{"formula": "near-interface Ga vacancy, Al2O3 on As-terminated (001) In0.5Ga0.5As", "case": "In0.5Ga0.5As side of interface 2, 5.4 Å in, lower (001) face of In0.5Ga0.5As with As termination against Al2O3, 4 As first neighbours", "xc": "TASK", "remark": "one site in one model; a metastable level in HSE06; the defect moves or rebonds away from this site; includes a wider rearrangement of the stack; the same calculation in HSE06 missed its lab check", "transition level above valence band of In0.5Ga0.5As (0/-1) [eV]": 0.11}